Simulation summary

- aluminum cluster containing 4 atoms, supported on cobalt(0001), lowest-energy structure found, unreacted with the surface: RPBE (remark: the same calculation in r2SCAN+rVV10 missed its lab check; a larger cell may hold a lower, longer shape) energy gain per atom on clustering of isolated adatoms (positive if clustering is favorable) 0.33 eV, detachment energy of one atom to an isolated adatom 0.35 eV, energy per atom relative to the bulk metal -0.29 eV, average binding energy per atom of the supported cluster, free-atom reference (positive = bound) 3.45 eV, fragmentation energy into adsorbed clusters of 2 and 2 atoms 0.74 eV
- 5-atom rhodium nucleus on the clean monoclinic HfO2(-111) surface, lowest-energy structure found, unreacted with the surface: DFT (PBEsol) (remark: the same calculation in r2SCAN+rVV10 missed its lab check; rests on an intact structure that is metastable against reacting with the surface) energy gain per atom on clustering of isolated adatoms (positive if clustering is favorable) 1.40 eV, detachment energy of one atom to an isolated adatom 2.02 eV
- Mo_2 on 2D hexagonal BN (monolayer), lowest-energy structure found, unreacted with the surface: r²SCAN+rVV10 (remark: this method missed its lab check; the flat form isn't level) energy gain per atom on clustering of isolated adatoms (positive if clustering is favorable) 1.30 eV, detachment energy of one atom to an isolated adatom 2.59 eV, energy per atom relative to the bulk metal 4.45 eV, average binding energy per atom of the supported cluster, free-atom reference (positive = bound) 1.54 eV
- Ni_3 on H-terminated Si(100)-(2×1), one H per dimer atom, energetically lowest form found, including reactive binding to the surface: r²SCAN+rVV10 (remark: this method missed its lab check; an atom lies within the surface; it reacts with the surface, and a lower structure may well be missing) energy gain per atom on clustering of isolated adatoms (positive if clustering is favorable) -0.13 eV, energy per atom relative to the bulk metal 0.80 eV, average binding energy per atom of the supported cluster, free-atom reference (positive = bound) 4.05 eV
- monolayer MoSe2 with an adsorbed Ir_4 cluster, lowest-energy structure found, unreacted with the surface: r²SCAN+rVV10 (remark: this method missed its lab check; rests on an intact structure that is metastable against reacting with the surface) energy gain per atom on clustering of isolated adatoms (positive if clustering is favorable) 1.36 eV, detachment energy of one atom to an isolated adatom 2.18 eV, fragmentation energy into adsorbed clusters of 2 and 2 atoms 3.62 eV
- silver cluster containing 4 atoms, supported on copper(100), lowest-energy structure found, unreacted with the surface: RPBE (remark: the same calculation in r2SCAN+rVV10 missed its lab check) energy gain per atom on clustering of isolated adatoms (positive if clustering is favorable) 0.12 eV, detachment energy of one atom to an isolated adatom 0.15 eV, energy per atom relative to the bulk metal 0.00 eV, average binding energy per atom of the supported cluster, free-atom reference (positive = bound) 2.01 eV, fragmentation energy into adsorbed clusters of 2 and 2 atoms 0.19 eV
- 3-atom Au cluster on Ru(0001), with a full layer of H in fcc hollows, lowest-energy structure found, unreacted with the surface: DFT (PBEsol) (remark: the same calculation in r2SCAN+rVV10 missed its lab check; rests on an intact structure that is metastable against reacting with the surface) energy gain per atom on clustering of isolated adatoms (positive if clustering is favorable) 0.55 eV, detachment energy of one atom to an isolated adatom 1.53 eV
- Rh_2 adsorbed on TMS-functionalized α-cristobalite SiO2(101) (2.4 O-TMS and 2.4 OH groups per nm²), lowest-energy structure found, unreacted with the surface: HSE06+D3(BJ)//r²SCAN+rVV10 (remark: the same calculation in r2SCAN+rVV10 missed its lab check; an atom lies within the surface; may include a change of the surface itself; rests on an intact structure that is metastable against reacting with the surface; the flat form isn't level) energy gain per atom on clustering of isolated adatoms (positive if clustering is favorable) 0.29 eV, detachment energy of one atom to an isolated adatom 0.58 eV